First-principles data

intermetallic NbRh$_{2}$Al [Fm$\bar{3}$m, cubic] by MS1 -> calculated bandgap 0.00 eV
Pb$_{4}$ZnS$_{4}$Te [I4/m, tetragonal] by DFT-HSE06 -> calculated bandgap 0.98 eV
gold chromium oxide (Au$_{2}$Cr$_{2}$O$_{7}$) [C2/m, monoclinic] by MS0 -> calculated bandgap 0.00 eV
Na$_{3}$ClBr$_{2}$ [P$\bar{3}$m1, trigonal] by DFT-HSE06 -> calculated bandgap 5.40 eV
lutetium scandium niobium oxide (Lu$_{2}$ScNbO$_{7}$) [Cmcm, orthorhombic] by WC -> calculated bandgap 2.76 eV
silver gold mercury oxide (Ag$_{3}$AuHg$_{2}$O$_{8}$) [P$\bar{1}$, triclinic], -1% axial strain in the [100] direction by DFT-HSE06 -> calculated bandgap 1.95 eV
palladium nickel silicide (PdNiSi) [P4/nmm, tetragonal] by DFT-r2SCAN -> calculated bandgap 0.00 eV
Zr$_{5}$Se$_{8}$Te$_{2}$ [P3m1, trigonal], -3% biaxial strain parallel to (0001) by DFT-HSE06 -> calculated bandgap 0.00 eV
GaAl$_{3}$BP$_{5}$ [R3m, rhombohedral], +0.5% biaxial strain parallel to (10$\bar{1}$0) by evGW0@r2SCAN -> calculated bandgap 2.04 eV
intermetallic BaCa$_{3}$Rh$_{6}$Cu$_{2}$ [R3m, rhombohedral], -1.2% axial strain in the [0001] direction by optB88-vdW -> calculated bandgap 0.00 eV
In$_{8}$As$_{7}$Sb [P$\bar{4}$m2, tetragonal], (001) plane strained biaxially by +3.6%, remaining dimensions unchanged by DFT-PBEsol -> calculated bandgap 0.00 eV
intermetallic Pd$_{6}$NiBi [P4/mmm, tetragonal] by HSE03 -> calculated bandgap 0.00 eV
chromium titanium niobium nitride (CrTi$_{2}$NbN$_{4}$) [Cm, monoclinic], parallel spin alignment by OFR2 -> calculated bandgap 0.00 eV
intermetallic MgTaRh$_{2}$ [P4/mmm, tetragonal] by PBEsol+SOC (remark: doubtful: it relaxed to a cell whose proportions differ from the given one's by over 8%) -> calculated bandgap 0.00 eV
Cu$_{2}$GeS$_{2}$Te [Imm2, orthorhombic] by evGW@r2SCAN -> calculated bandgap 0.69 eV
intermetallic TiFeIrZn [F$\bar{4}$3m, cubic], parallel spin alignment by DFT-PBEsol -> calculated bandgap 0.00 eV
bismuth lead niobium oxide (BiPb$_{2}$NbO$_{6}$) [Amm2, orthorhombic] by DFT-HSE06 -> calculated bandgap 2.56 eV
Rb$_{2}$TeO$_{2}$F$_{4}$ [I4/m, tetragonal] by DFT-HSE06 -> calculated bandgap 5.38 eV
strontium calcium magnesium oxide (SrCaMg$_{4}$O$_{6}$) [C2/m, monoclinic], (001) plane strained biaxially by +1.5%, remaining dimensions unchanged by DFT-HSE06 -> calculated bandgap 4.81 eV
In$_{3}$Al$_{2}$As$_{2}$Sb$_{3}$ [Cm, monoclinic], +2% biaxial strain parallel to (001) by HSEsol -> calculated bandgap 0.64 eV
Ag2BeGeTe4 [#40] by r2SCANh -> calculated bandgap 0.42 eV
intermetallic Nb$_{2}$Ru$_{3}$Sn$_{2}$ [R3m, rhombohedral] by DFT-HSE06 -> calculated bandgap 0.72 eV
scheelite-type barium molybdate(VI) by DFT-HSE06 -> calculated bandgap 5.71 eV; vs experiment: optical gap = 4.5 eV (scheelite, powder, ball-milled 5 h at 500 rpm, crystallite size 24 nm, UV-Vis absorption)
InGaAlSb3 [Cm], -3% uniaxial strain along [001] by DFT-r2SCAN -> calculated bandgap 0.67 eV